DFT results

RhSbSe in P2$_{1}$3; r2SCAN; formation enthalpy -0.64 eV/atom
ZrTaSe$_{4}$ in P2/m; r2SCAN; formation enthalpy -1.22 eV/atom
CsKTe$_{2}$ in P-62m; r²SCAN+rVV10; formation enthalpy -1.00 eV/atom
Hf$_{36}$Sn$_{18}$SbP$_{17}$ in P-3m1; r2SCAN; formation enthalpy -0.85 eV/atom
La$_{2}$Ir$_{3}$Pb$_{5}$ in Ibam; r2SCAN; formation enthalpy -0.31 eV/atom
K$_{3}$NaSe$_{2}$ in P2$_{1}$/m; r²SCAN+rVV10; formation enthalpy -1.30 eV/atom
Hf$_{5}$ZrN$_{5}$ in C2/m; r²SCANh; formation enthalpy -1.75 eV/atom
SrSi$_{2}$O$_{5}$ in Cmce; HSE06; formation enthalpy -2.91 eV/atom
Nb3Se3S in P63/m; r²SCAN+rVV10; formation enthalpy -1.12 eV/atom
Ir$_{2}$Pd in P-3m1; r2SCAN; formation enthalpy 0.07 eV/atom
ZnInON in Pca2$_{1}$; r²SCAN+rVV10; formation enthalpy -0.88 eV/atom
Mg$_{4}$TeSe$_{3}$ in Pmn2$_{1}$; r²SCAN+rVV10; formation enthalpy -1.34 eV/atom
La$_{4}$Pt$_{3}$Te in P6$_{3}$/mmc; r2SCAN; formation enthalpy -1.40 eV/atom
BiSiTe$_{3}$ in P-31m; r²SCAN+rVV10; formation enthalpy -0.22 eV/atom
Ni5Ge in Cmme; r2SCAN; formation enthalpy -0.12 eV/atom
BaZnBi$_{2}$ in I4/mmm; r²SCAN+rVV10; formation enthalpy -0.62 eV/atom